DFT (LDA) predicts that Ga3B5N6Sb2 (Pm) (at p = 7.5 GPa) has a density of states within about 0.4 eV of the Fermi energy of 0.134 states/eV per atom.
DFT (PBEsol) predicts that Fe7Co3PdNi3 (P4mm) has a unit-cell edge length a of 2.582 Å, a c lattice constant of 23.57 Å, a crystallographic density Dx of 8.981 g/cm³ and a mean NN distance of 2.459 Å.
vdW-DF3-opt2 predicts that Zr5O8 (R-3m) has a calculated band gap of 0.00 eV.
DFT (PBEsol) predicts that Nb3HfO8 (Pmmm) has a volume of 11.9 A^3/atom.
DFT (PBEsol) predicts that In2Ga3As2Bi3 (Imm2) (-0.75% equibiaxial strain in (001)) has a volume of 30.0 A^3/atom.
DFT (r2SCAN) predicts that In6AsSb5 (Pmm2) has a heat of formation of -0.26 eV per atom.
EAM (force field) gives Au3Cu2 (R-3m) (remark: without LO-TO splitting) a highest phonon wavenumber at q = 0 (without LO–TO splitting) of 218 cm-1.
hybrid DFT (HSE06) gives Ti5Rh4Al (P4/mmm) (cell parameters taken from Ti5Mo4Al) a calculated band gap of 0.00 eV.
N12 gives KTlI2 (R-3m) a hole effective mass (harmonic mean over directions) of 1.197 m0.
r2SCAN+D3(BJ) predicts that C2H6N4Se2 (P21/c) (+1.5% equibiaxial strain in (001)) has a conduction-band effective mass of 2.98 m0.
DFT (PBEsol) predicts that Pd4AuIn (C2/m) has a Debye temperature from elastic constants of 267.0 K.
DFT (r2SCAN) gives CaRhF6 (R-3m) a magnetic moment of 0.12 μ_B/atom.